Computed values

Task: estimate the rev-vdW-DF2 result for the tantalum telluride Ta₃Te₂ (space group I4/mmm).
Answer: volume 22.4 Å³ per atom

Q: What does WC give for the (11-20) surface of barium palladium germanide BaPdGe₂ (space group R-3m) (8.6 Å film)?
A: The work function is 3.26 eV.

Q: What does r2SCAN meta-GGA give for Al substituting for Ga (5-fold site) in TbGa6 (space group P4/nbm) (1 in 24) (remark: doubtful: it includes the strain energy of another functional's geometry)?
A: The substitution energy is -0.34 eV.

Q: What does WC give for the (1 0 0) surface of LaGaAl₃ intermetallic (space group I4mm) (8.5 Å film)?
A: The work function is 3.84 eV.

Q: What does HSE06 hybrid DFT give for Mg2Cd2HgSeTe4 (space group Cm)?
A: The calculated band gap is 1.61 eV.

Q: What does HSE06 hybrid DFT give for the (1 1 0) surface of potassium indium bromide K₃In₂Br₅ (space group I4/mmm) (6.5 Å film)?
A: The calculated smallest direct gap is 3.623 eV.

Q: What does rVV10 give for PtTeCl2 (space group P-1) (remark: doubtful)?
A: The hole mass (harmonic mean over directions) is 1.281 m_e.

Task: estimate the DFT (PBEsol) result for the barium copper phosphide Ba₂Cu₆P₃ (space group P-62m).
Answer: elastic constant C33 155.3 GPa, elastic constant C44 30.74 GPa and Poisson's ratio (Hill average) 0.346

Task: estimate the DFT-LDA result for Se on the S site (site 1 of 3) in lanthanum chromium aluminum sulfide La₃CrAlS₇ (space group P6₃) (1 in 14) (remark: doubtful: the moment doesn't fit the electron count, so bands are partly filled on this k-mesh).
Answer: net spin moment of the cell 7.503 μB and largest spin moment on one atom 3.246 μB

Q: What does DFT (PBEsol) give for the (10-10) surface of CoNi2Ga6 (space group P-3m1) (3.5 Å film)?
A: The surface energy is 1.52 J/m².

Q: What does r2SCAN meta-GGA give for S on the O site in calcium titanium oxide CaTiO₃ (space group R-3) (1 in 24)?
A: The calculated widest gap near the Fermi level is 3.300 eV and the calculated gap between filled and empty levels is 3.300 eV.
Measurements on undoped CaTiO3 (Pnma) find a band gap of 3.62 eV.

Task: estimate the HSE06 hybrid DFT result for the (1 1 0) surface of Ir₂ZnGa intermetallic (space group P4/mmm) (6.4 Å film).
Answer: calculated band gap 0.00 eV

Q: What does PBEsol+DMFT give for TiCoPtAl intermetallic (space group R3m)?
A: The largest lasting moment of a d shell in the paramagnet is 1.234 μB and the largest instantaneous moment of a d shell is 1.655 μB.

Q: What does HSEsol+SOC give for the (0001) surface of Ta2Mo5 (space group R-3m) (19.3 Å film)?
A: The work function is 4.03 eV.

Q: What does PET-OMat-S (machine-learned potential) give for the (0001) surface of IrAl₃ intermetallic (space group P6₃/mmc) (3.9 Å film)?
A: The surface energy is 1.48 J/m².

Q: What does HSE06 hybrid DFT give for the (001) surface of TiPdP (space group Pnma) (14.6 Å film)?
A: The calculated band gap is 0.00 eV.